Within PBEsol, AuCu3-type PuAl3 (remark: not the ground state) is found to have an elastic Debye temperature of 367.0 K. Fe3Pd3Ni2 (Pmmm) was studied in EAM (force field), where its shear modulus (Hill average) equals 48.76 GPa, its Young's modulus (Hill average) equals 132.7 GPa, its Poisson's ratio (Hill average) equals 0.361, its longitudinal speed of sound in a polycrystal equals 4.790 km/s, its transverse speed of sound in a polycrystal equals 2.236 km/s and its elastic Debye temperature equals 319.9 K. Within PET-OMAD-S (machine-learned potential), Cs4InCuAs2 (C2/m) is found to have a lowest optical phonon at the zone centre (negative if imaginary) of -71.94 cm⁻¹. RbAlP (C2/m) was studied in PBEsol, where its mean electron effective mass equals 0.42 m_e. AlB5N6 (P3m1) (-3.6% biaxial strain in the (10-10) plane, other dimensions held) was studied in PBEsol, where its theoretical smallest direct gap equals 4.237 eV. Within MACE-MPA-0 (machine-learned potential), Ba3Co (Cmmm) is found to have a formation energy of 0.33 eV/atom. Within r2SCAN, TiCoSi (P-62m) (biaxial ε_∥ = -3%, (10-10) plane) is found to have a volume of 12.3 Å³/atom. Within PBEsol, Hf6AlGaN (P3m1) (remark: without LO-TO splitting) is found to have a highest zone-center phonon frequency of 518 cm-1.